Calculated properties

- Mn2PdNi6 (C2/m, no. 12): SevenNet-0 (machine-learned potential) volume 11.8 Å3/atom
- Ca3NbFe2S9 (P-3m1, no. 164): r2SCAN meta-GGA volume 21.0 Å3/atom